Within r2SCAN, AlB3Sb4 in R3m is found to have a volume of 20.7 Å³/atom.
Within PBEsol, Sr2Lu2Cu2Se3S3 in Cm, No. 8 (remark: doubtful) is found to have a static dielectric constant of 15.8.
Within MACE-MPA-0 (machine-learned potential), SrZn2O3 in Immm, No. 71 (-3% biaxial strain in the (001) plane) is found to have a volume of 12.4 Å³/atom.
Within PBEsol, KInS in Pnma, No. 62 is found to have a density of states within about 0.4 eV of the Fermi level of 0.219 states/eV per atom, a shear modulus (Hill average) of 11.23 GPa, a Young's modulus (Hill average) of 30.14 GPa, a Poisson's ratio (Hill average) of 0.342, a longitudinal speed of sound in a polycrystal of 3.478 km/s and a transverse speed of sound in a polycrystal of 1.703 km/s.
manganese disilicide in P6222, No. 180 was studied in LDA (VWN), where its magnetic moment equals 0.33 μB/atom.
GaAl2P2Sb in I-4m2, No. 119 was studied in mTASK, where its electron effective mass equals 0.31 m_e.
VAu in P4/nmm (on the lattice of TiAu) was studied in LAK, where its density of states within about 0.2 eV of the Fermi level equals 0.794 states/eV per atom, its spin polarisation near the Fermi level equals 19.43 % and its largest spin moment on one atom equals 1.127 μB.
Within r2SCAN, TaMoNb4W6 in I4/mmm is found to have a volume of 16.6 Å³/atom.
Au2ZnSiS4 in Pmn21, No. 31 was studied in HSE06, where its theoretical smallest direct gap equals 2.578 eV.
CsNaCdO2 in C2/m, No. 12 was studied in LDA, where its volume equals 18.0 Å³/atom.
Mg3ZnS2Te2 in R3m was studied in LDA (remark: doubtful: it includes the strain energy of another functional's geometry), where its formation energy equals -0.97 eV/atom.
Within LDA, ordered Al2Se0.5S2.5 in Cm, No. 8 (remark: doubtful) is found to have an electron effective mass of 0.39 m_e.